compound & space group & case & functional & remark & A_iso(⁶⁹Ga) [MHz] & b(⁶⁹Ga) (axial hf term, A∥ = a + 2b) [MHz] \\
\hline
wurtzite gallium(III) nitride & P6_3mc & Mg–Fe complex (Mg_Ga–Fe_Ga), charge 0, spin 2, about Cs symmetry, nucleus: Ga with 4 N at 1.93 to 1.96 Å, 3.2 Å from the atom with the most spin, mean of 2 alike & DD-PBE0 on HSE06 geometries & the isotropic part lacks core polarization & 17.5 & 2.21 \\